Computed values

Within r²SCAN ΔSCF on r²SCAN+rVV10 geometries, a surface Al atom (bonded to 4 N; 2.4 Å below the surface's top heavy atom; one of 6 alike) of AlN(10-10), with one F on each top Al and one H on each top N (remark: its lab check passed, but had no case like this) is found to have a core-level Al 2p3/2 binding-energy shift (relative to the substrate's own line) of 0.21 eV, an initial-state part of the Al 2p3/2 shift (relative to the substrate's own line) of -0.01 eV and a final-state (screening) part of the Al 2p3/2 shift (relative to the substrate's own line) of 0.22 eV.
Within HSE06 ΔSCF on r²SCAN+rVV10 geometries, an Al atom (in C3H8AlO2; bonded to 2 O, and to 2 O of the surface) of the adsorbed product of the step O-AlMe(OiPr)* + H2O → O-Al(OH)(OiPr)* + CH4 (earlier: AlMe2(OiPr) monomer binds at O-H and loses Me as CH4) on SiO₂(101) (α-cristobalite, single SiOH: 4.9 nm⁻²) (θ = 0.61 nm⁻²) (remark: not checked against measurements; the product may have lower forms) is found to have a core-level Al 2p3/2 binding-energy shift (relative to Al bonded to O and 2 C in gaseous AlMe2(OiPr)) of 0.47 eV.
A surface Al atom (bonded to 3 O, and to N of the adsorbate; 0.7 Å below the adsorbate-free surface's top heavy atom) beside intact adsorbed NH on amorphous Al2O3 with 7.2 OH per nm² (coverage 0.90 per nm²) was studied in PBEsol ΔSCF on r²SCAN+rVV10 geometries (remark: one small patch, and a learned potential made the glass; the surface is metastable, as it has a lower form; at best metastable, as a reacted form is lower; a bond of the surface opens), where its core-level Al 2p3/2 binding-energy shift (relative to the substrate's own line) equals 0.09 eV.
An Al atom (bonded to C and 2 Cl, and to Si of the surface) of intact adsorbed AlMeCl2 on clean Si(100)-p(2×2) with buckled dimers (θ = 0.85 nm⁻²) was studied in PBEsol ΔSCF on r²SCAN+rVV10 geometries (remark: not checked against measurements; at best metastable, as a reacted form is lower), where its core-level Al 2p3/2 binding-energy shift (relative to Al bonded to C and 2 Cl in gaseous AlMeCl2) equals -2.19 eV.
Within r²SCAN ΔSCF on r²SCAN+rVV10 geometries, an Al atom (in C3H10AlN; bonded to H and N, and to Co and Si of the surface) of reacted AlH3(NMe3) (split into C3H11AlN (on Co and Si) and H (on Co)) on CoSi₂(111) (bare, Si-Co-Si termination) (θ = 0.91 nm⁻²) (remark: not checked against measurements; other products may be lower) is found to have a core-level Al 2p3/2 binding-energy shift (relative to Al bonded to 3 H and N in gaseous AlH3(NMe3), after adding the adsorbate-free surface's work function) of 0.10 eV, an initial-state part of the Al 2p3/2 shift (relative to Al bonded to 3 H and N in gaseous AlH3(NMe3), after adding the adsorbate-free surface's work function) of 2.96 eV and a final-state (screening) part of the Al 2p3/2 shift (relative to Al bonded to 3 H and N in gaseous AlH3(NMe3), after adding the adsorbate-free surface's work function) of -2.86 eV.
A surface Al atom (bonded to 6 Ni and 4 Al, and to Mo of the adsorbate; 0.1 Å above the adsorbate-free surface's top heavy atom; one of 2 alike) beside reacted Mo(CO)6 (split into C5MoO5 (on Al and Ni) and CO (on Ni)) on pristine NiAl(110) (θ = 1.08 nm⁻²) was studied in RPBE ΔSCF on r²SCAN+rVV10 geometries (remark: its lab check passed, but had no case like this; other products may be lower), where its core-level Al 2p3/2 binding-energy shift (relative to the substrate's own line) equals 0.07 eV.
A surface Al atom (bonded to 6 Ru and 2 Al, and to F of the adsorbate; 0.1 Å above the adsorbate-free surface's top heavy atom; one of 2 alike) beside intact adsorbed WF6 on pristine RuAl(110) (θ = 1.00 nm⁻²) was studied in RPBE ΔSCF on r²SCAN+rVV10 geometries (remark: its lab check passed, but had no case like this; partly dissociated, with a bond stretched by over 18%; at best metastable, as a reacted form is lower), where its core-level Al 2p3/2 binding-energy shift (relative to the substrate's own line) equals 0.78 eV.
Within r²SCAN ΔSCF on r²SCAN+rVV10 geometries, an Al atom (bonded to 3 C, and to 3 Cu of the surface) of intact adsorbed AlMe3 on clean Cu(111) (θ = 1.14 nm⁻²) (remark: not checked against measurements) is found to have a core-level Al 2p3/2 binding-energy shift (relative to Al bonded to 3 C in gaseous AlMe3, after adding the adsorbate-free surface's work function) of -2.21 eV, an initial-state part of the Al 2p3/2 shift (relative to Al bonded to 3 C in gaseous AlMe3, after adding the adsorbate-free surface's work function) of 0.72 eV and a final-state (screening) part of the Al 2p3/2 shift (relative to Al bonded to 3 C in gaseous AlMe3, after adding the adsorbate-free surface's work function) of -2.93 eV.